First-principles data

| Crystal | Space group | Method | Result |
|---|---|---|---|
| Sc6Ni18Ge11 | Immm, #71 | DFT (r2SCAN) | mean Bader basin volume V_Bader of Sc 10.3 Å³; mean Bader basin volume V_Bader of Ni 12.9 Å³; mean Bader basin volume V_Bader of Ge 15.1 Å³ |
| Cs2TlRhBr6 | Fm-3m, #225 | r²SCAN+rVV10 | mean Bader basin volume V_Bader of Cs 39.9 Å³; mean Bader basin volume V_Bader of Tl 26.9 Å³; mean Bader basin volume V_Bader of Rh 14.7 Å³; mean Bader basin volume V_Bader of Br 36.1 Å³ |
| Ti5Ta4Nb | C2/m, #12 | DFT (r2SCAN) | mean Bader basin volume V_Bader of Ti 13.5 Å³; mean Bader basin volume V_Bader of Ta 22.5 Å³; mean Bader basin volume V_Bader of Nb 19.6 Å³ |
| LiVO2F2 | P21/c | DFT (r2SCAN) | mean Bader basin volume V_Bader of Li 3.1 Å³; mean Bader basin volume V_Bader of V 6.4 Å³; mean Bader basin volume V_Bader of O 12.9 Å³; mean Bader basin volume V_Bader of F 13.3 Å³ |
| Ag2Ga7 | P-31m | DFT (r2SCAN) | mean Bader basin volume V_Bader of Ag 18.6 Å³; mean Bader basin volume V_Bader of Ga 17.1 Å³ |
| ScNi2RuB | P4/mmm, #123 | DFT (r2SCAN) | mean Bader basin volume V_Bader of Sc 10.0 Å³; mean Bader basin volume V_Bader of Ni 13.1 Å³; mean Bader basin volume V_Bader of Ru 17.7 Å³; mean Bader basin volume V_Bader of B 7.2 Å³ |
| Ti5Rh2In4 | Pbam, #55 | DFT (r2SCAN) | mean Bader basin volume V_Bader of Ti 12.0 Å³; mean Bader basin volume V_Bader of Rh 21.7 Å³; mean Bader basin volume V_Bader of In 23.1 Å³ |
| C10H16Cl2N4O8 | P-1 | r²SCAN+rVV10 | mean Bader basin volume V_Bader of C 9.3 Å³; mean Bader basin volume V_Bader of H 5.1 Å³; mean Bader basin volume V_Bader of O 16.2 Å³; mean Bader basin volume V_Bader of N 12.4 Å³; mean Bader basin volume V_Bader of Cl 5.4 Å³ |
| Ba4Mn3O7(BO3) | Amm2, #38 | r²SCAN+U | mean Bader basin volume V_Bader of Ba 22.0 Å³; mean Bader basin volume V_Bader of Mn 9.0 Å³; mean Bader basin volume V_Bader of B 1.8 Å³; mean Bader basin volume V_Bader of O 13.6 Å³ |
| Nb4Rh5In | P4/mmm, #123 | DFT (r2SCAN) | mean Bader basin volume V_Bader of Nb 13.6 Å³; mean Bader basin volume V_Bader of Rh 17.8 Å³; mean Bader basin volume V_Bader of In 15.0 Å³ |
| AgSe | Cmcm | r²SCAN+rVV10 | mean Bader basin volume V_Bader of Ag 22.0 Å³; mean Bader basin volume V_Bader of Se 26.8 Å³ |
| C15H15Hf | P63/m, #176 | r²SCAN+rVV10 | mean Bader basin volume V_Bader of Hf 17.2 Å³; mean Bader basin volume V_Bader of C 10.7 Å³; mean Bader basin volume V_Bader of H 5.9 Å³ |